Calculated properties

tetragonal Sr2FeMoO6(100) slab in I4/m, 5.5 Å film by LDA → net spin moment 0.40 μ_B/atom